Simulation summary

Q: What does optB88-vdW//rev-vdW-DF2 give for NH2 on Si-terminated NbSi2(10-12) (remark: the same calculation in rev-vdW-DF2 missed its lab check)?
A: The formation energy relative to NH3(g) and H2(g) is -1.29 eV.

Q: What does r2SCAN give for N on S's site next to N on S's site in 2H-WS2 (P63/mmc) (2H polytype, at the measured lattice, charge 0)?
A: The q_Bader(S) averaged over 2 atoms 4.1 Å from the defect center is -0.69 e, the q_Bader(S) averaged over 2 atoms 4.2 Å from the defect center is -0.69 e, the Bader charge of one S atom 4.7 Å from the defect center is -0.69 e and the Bader charge of one S atom 4.9 Å from the defect center is -0.70 e.

Task: estimate the r2SCAN result for substitutional H on the O site in a Mo(110)/monoclinic HfO2(010)/Mo(110) stack with 5.6 excess O atoms per nm² (1.8 angstrom from the electrode's outer atomic plane at interface no. 1, bonding partners 2 Hf and 1 Mo, 9.4×10¹³ per square centimetre) (remark: one site in one model).
Answer: number of electrons the electrode gains from the defect, from Bader analysis 0.45, d_min of the H atom (bond to Mo) 1.85 Å and net Bader charge of the H atom -0.61 e

Q: What does HSE06 on r²SCAN geometries give for an O atom (bonded to 1 In, 1 Ga and 1 Zn at 1.85 to 2.30 Å) in amorphous In-Ga-Zn oxide (In:Ga:Zn = 1:3:6) (defect-free, quenched sample 4) (remark: such values missed their lab check; a learned potential made the glass)?
A: The ¹⁷O quadrupole coupling constant (C_Q) is 4.33 MHz.

Task: estimate the PBEsol on rescaled r²SCAN geometries result for an excess hydrogen atom in a-Ta4N5 (in equilibrium with ideal H2(g), most favorable site 50% filled, mean across cells) (remark: not checked against measurements; a learned potential made the glass).
Answer: log₁₀(P_gas/1 bar) at T = 25 °C -8.8, log₁₀(P_gas/1 bar) at T = 100 °C -5.7 and log₁₀(P_gas/1 bar) at T = 400 °C 0.0

Task: estimate the RPBE//r²SCAN+rVV10 result for the reaction Co(acac)2* + 2 H* (on O) → Co vacancy holding 2 H + Co(acac)2(g) at a top Co atom (originally bonded to 5 O) on bare (100) facet of CoO (1.42 nm² supercell) (remark: not checked against measurements; a structure isn't fully relaxed; another spin state is close in energy).
Answer: E_des of the etch product -0.99 eV

Q: What does HSE06 (partly with r²SCAN force constants) + T-matrix and Boltzmann transport give for substitutional K in cubic diamond (C) (q = +1, S = 2/2, without phonon–carrier scattering, n_def = 1×10²⁰ cm⁻³) (remark: the same calculation in r2SCAN missed its lab check on dopants that give free carriers; leaves out scattering by the defect's spin or reorientation; from a small supercell, whose images affect the defect strongly; rough, as it relaxed to another structure than r2SCAN's; that move may be an artifact of one k-point)?
A: The mean inverse phonon lifetime at 4 THz from the defect mass difference alone is 0.23 ns⁻¹, the mean inverse phonon lifetime at 6 THz from the defect mass difference alone is 1.5 ns⁻¹, the mean inverse phonon lifetime at 8 THz from the defect mass difference alone is 6.8 ns⁻¹, the mean inverse phonon lifetime at 12 THz from the defect mass difference alone is 120 ns⁻¹, the mean inverse phonon lifetime at 16 THz from the defect mass difference alone is 140 ns⁻¹ and the mean inverse phonon lifetime at 24 THz from the defect mass difference alone is 69 ns⁻¹.

Q: What does ωB97M-V//ωB97X-D3(BJ) give for the gas-phase ion-pair formation e⁻ + CF3OCHF2 → CHF2OCF2⁺ + F⁻ + e⁻ (parent molecule: difluoromethyl trifluoromethyl ether) (remark: not checked against measurements)?
A: The thermodynamic threshold (T = 0 K) is 9.83 eV.

Task: estimate the r²SCAN + T-matrix and Boltzmann transport result for a Rh substitutional on C in 4H-SiC (P63mc) (4H phase, carbon k position, q = +1, 1×10²⁶ defects/m³, no scattering by free electrons or holes) (remark: this method missed its lab check on dopants that give free carriers).
Answer: mean inverse phonon lifetime at 2 THz from the defect mass difference alone 0.94 ns⁻¹, mean inverse phonon lifetime at 3 THz from the defect mass difference alone 6.9 ns⁻¹, mean inverse phonon lifetime at 4 THz from the defect mass difference alone 43 ns⁻¹, mean inverse phonon lifetime at 6 THz from the defect mass difference alone 370 ns⁻¹, mean inverse phonon lifetime at 8 THz from the defect mass difference alone 89 ns⁻¹ and mean inverse phonon lifetime at 12 THz from the defect mass difference alone 74 ns⁻¹

Task: estimate the r²SCAN+rVV10 result for the reaction MoCl5 → MoCl4* + Cl* at a full inhibitor layer of butylphosphonic acid (bound by BuPO3H2 + OH* → PC4H10O3* + H2O; 3.4 per nm²) on amorphous TiO2 with 4.1 OH per nm² (1.46 nm² cell) (remark: not checked against measurements; a higher saddle may lie on the way; an unconfirmed saddle; one patch of a glass that a learned potential made).
Answer: ΔE‡ relative to the separated reactants 0.60 eV, transition-state energy relative to the adsorbed state 1.34 eV and shift of the transition-state energy by the inhibitor, inhibited less uninhibited surface, each at its best site 2.01 eV

Q: What does ωB97M-V//ωB97X-D3(BJ) give for gaseous PO(OMe) (name: methoxooxophosphorus)?
A: The contribution of phosphorus 3p atomic orbitals to the molecular orbital holding the excess electron in the relaxed anion is 66 %, the contribution of oxygen 2p atomic orbitals to the molecular orbital holding the excess electron in the relaxed anion is 25 %, the fraction of the excess-electron orbital not spanned by the occupied free-atom shells at the anion equilibrium geometry is 8 % and the RMS radius of the excess-electron orbital in the relaxed anion is 1.9 Å.

Task: estimate the r²SCAN + a Boltzmann size-effect model result for fcc Pb (J ∥ [10-1] on (111), single crystal, Fuchs-Sondheimer-type diffuse surfaces with p = 0) (remark: not checked against measurements; the phonons aren't converged; the lattice has imaginary phonons at 295 K in one or more functionals).
Answer: ρ(295 K) of a square wire, w = h = 5 nm 35.4 μΩ·cm, ρ(295 K) of a square wire, w = h = 10 nm 26.3 μΩ·cm and ρ(295 K) of a square wire, w = h = 20 nm 21.9 μΩ·cm

Task: estimate the B2GP-PLYP-D3(BJ)//ωB97X-D3(BJ) result for the gas-phase dissociation SiH2MeCl → SiH2Cl + CH3 (remark: not checked against measurements).
Answer: bond dissociation energy at 0 K 3.80 eV

Q: What does r²SCAN ΔSCF on r²SCAN+rVV10 geometries give for a C atom (bonded to 3 H and Si; one of 3 alike) of intact adsorbed SiMe3Cl on clean amorphous InGaZnO4 (at a coverage of 0.86/nm²) (remark: not checked against measurements; one small patch, and a learned potential made the glass; at best metastable, as a reacted form is lower)?
A: The C 1s XPS chemical shift vs. C bonded to 3 H and one Si in gas-phase TMCS is 0.06 eV, the initial-state part of the C 1s shift (relative to C bonded to 3 H and Si in gaseous SiMe3Cl) is 1.10 eV and the final-state (screening) part of the C 1s shift (relative to C bonded to 3 H and Si in gaseous SiMe3Cl) is -1.04 eV.

Task: estimate the harmonic transition-state theory on RPBE//rev-vdW-DF2 result for Si3H8(a) + F(a) → SiH3SiH2SiH2(a) + HF(a) on CsCl-type RuSi(110) (Ru/Si-terminated) (remark: an adsorbate has partly split; a lower minimum lies just before the saddle).
Answer: log10 k_fwd (s⁻¹ per site, unit coverages) at 200 °C -1.4, log10 k_fwd (s⁻¹ per site, unit coverages) at 300 °C 1.1 and log10 k_fwd (s⁻¹ per site, unit coverages) at 400 °C 2.8

Q: What does scalar-relativistic ωB97M-V give for an isolated system of one neutral osmium atom and one neutral gold atom (lowest-lying state found, classical elastic scattering, repulsive part of the interaction, vs. relative kinetic energy) (remark: not checked against measurements)?
A: The elastic momentum-transfer cross section Q_m at 100 eV is 5.56 Å², the elastic momentum-transfer cross section Q_m at 300 eV is 3.73 Å², the elastic momentum-transfer cross section Q_m at 1000 eV is 2.26 Å² and the elastic momentum-transfer cross section Q_m at 3000 eV is 1.33 Å².